Computed values

compound, symmetry, system, method, remark, result, measured
Zr₈C₅N, Immm, -, PBEsol, -, atomic volume 14 Å3/atom, -
In₄N₃As, P3m1, "(112̄0)-oriented surface, 7.3 Å film", N12, doubtful: it includes the strain energy of another functional's geometry, surface energy 0.6 J/m2, -
CoPt₃Cu₃, R3m, -, LDA, -, net magnetic moment μ 0.2 μB/atom, -
TiTaIn₂, P4/mmm, -, r2SCAN-L, -, electronic DOS in a window of about ±0.2 eV centered on the Fermi energy 0.579 states/eV per atom; mean Fermi speed 3.909 10⁵ m/s, -
SnGeS₃, P2₁/c, "two-dimensional crystal, 1 layer", r2SCAN+rVV10, doubtful: two programs disagree under rev-vdW-DF2, directionally averaged hole effective mass (harmonic mean) 1.811 m_e, -
ordered Mg₀.₅Zn₀.₅GaAlO₄, Imm2, -, PBEsol, -, atomic volume 10 Å3/atom, -
RuIrCo₃, Imm2, -, PBEsol, without LO-TO splitting, highest phonon wavenumber at q = 0 (without LO–TO splitting) 254 1/cm, -
Hf₃Cu₄SiGe, P6̄, -, HSE03, -, electronic DOS in a window of about ±0.4 eV centered on the Fermi energy 0.272 states/eV per atom, -
YSc6N7, Immm, "neutral Sc vacancy (site 2 of 3), 28-atom cell, from the pure elements", HSE06, doubtful: it includes the strain energy of another functional's geometry, formation energy 11.8 eV, -
Ru₂PtAg, R3m, "(112̄0)-oriented surface, 4.1 Å film", BEEF-vdW, doubtful: it includes the strain energy of another functional's geometry, surface energy 2.0 J/m2, -
Zr₂Ni₂P₃, P1̄, "substitutional Pd on the Ni site (PdNi) (site 1 of 2), 1 in 8", PET-OMat-S (machine-learned potential), -, substitutional energy 0.5 eV, -
ScMoB2, Amm2, -, HSE12+SOC, -, electronic DOS in a window of about ±0.4 eV centered on the Fermi energy 0.260 states/eV per atom, -
Hf3Zr3O2, P1, -, MACE-MPA-0 (machine-learned potential), -, formation energy -1.4 eV per atom, -
CsBr, P63/mmc, "(11-20) surface, 12.4 Å film", rMS-RPBEl, -, calculated minimum direct band gap 4.128 eV, bulk CsBr (Pm-3m): band gap 7.3 eV
Hf5Al11, P4mm, "neutral H interstitial, 32-atom cell", PBEsol, -, electronic DOS in a window of about ±0.4 eV centered on the Fermi energy 0.354 states/eV per atom, -
Mg₂YAg, F4̄3m, "(110)-oriented surface, 12.4 Å film", PBEsol, -, electronic DOS in a window of about ±0.2 eV centered on the Fermi energy 0.828 states/eV per atom, -
Tl₂MnGeCl₆, R3̄, "neutral Ge antisite on the Tl site (GeTl), 30-atom cell", r2SCAN, not the ground state, total spin moment per cell 16 Bohr magnetons; maximum site-projected spin moment 4.519 Bohr magnetons, -
LiZrRhPb, F4̄3m, "neutral Zr vacancy (VZr), 32-atom cell, from the pure elements", PBEsol, -, formation energy 2.1 eV, -
TaCrAlC, P63mc, -, PET-OMat-S (machine-learned potential), without LO-TO splitting, highest phonon wavenumber at q = 0 (without LO–TO splitting) 643 1/cm, -
SnCo₃Ge₂, P6/mmm, "neutral Co antisite on the Sn site (CoSn), 36-atom cell", r2SCAN, -, mean outward NN displacement Δr around the defect -0.090 Å; maximum atomic displacement in the host lattice 0.090 Å, -
Nb₂VWC₃, R3m, "neutral Nb antisite on the W site (Nb_W), 28-atom cell, from the pure elements", SevenNet-0 (machine-learned potential), -, formation energy -1.2 eV, -
Pd₅SnSi, P4/mmm, -, PBEsol, -, electronic DOS in a window of about ±0.4 eV centered on the Fermi energy 0.203 states/eV per atom, -
ordered Sr₀.₇Ca₀.₃, C2/m, -, rVV10, doubtful: it includes the strain energy of another functional's geometry, formation energy 0.0 eV per atom, -
A15 Cr3Pt, Pm-3n, "Sn substituting for Pt, 1 in 8", r2SCAN+rVV10, -, electronic DOS in a window of about ±0.4 eV centered on the Fermi energy 1.190 states/eV per atom, -
Ge₂C, I4̄m2, -, r2SCAN, -, electronic DOS in a window of about ±0.2 eV centered on the Fermi energy 0.027 states/eV per atom, -
V₂MoAl, P4₂/mmc, "substitutional Re on the Mo site (Re_Mo), 1 in 8", r2SCAN, -, electronic DOS in a window of about ±0.4 eV centered on the Fermi energy 1.073 states/eV per atom, -
V₅MnRu₆, Cmmm, "(010)-oriented surface, 6.3 Å film", PBEsol, not the ground state, electronic DOS in a window of about ±0.2 eV centered on the Fermi energy 1.099 states/eV per atom; spin polarization near E_F 9.11 %; maximum site-projected spin moment 2.861 Bohr magnetons, -
ordered SrCu₂Sn₀.₅Ge₁.₅, P4̄m2, -, r2SCAN, -, unit-cell edge length a 4.288 Å; unit-cell parameter c 10.47 Å, -
W, -, -, PBEsol, -, electronic DOS in a window of about ±0.4 eV centered on the Fermi energy 0.498 states/eV per atom, -
La₄HfAs₅, I4, "(110)-oriented surface, 13.3 Å film", PBEsol, -, WF 2.8 eV, -
Nb₅Ga₂Sb, I4/mcm, -, r2SCAN+SOC, -, electronic DOS in a window of about ±0.4 eV centered on the Fermi energy 0.322 states/eV per atom, -
Ag₈Cu, R3̄, -, HSE06, -, electronic DOS in a window of about ±0.2 eV centered on the Fermi energy 0.242 states/eV per atom, -